Computed values

formula  functional  enthalpy of formation [eV per atom]  measured
pyrite-type SiO$_2$  RPA@r²SCAN  -2.6  SiO2 (phase not stated): formation enthalpy -910.7 kJ/mol (298 K)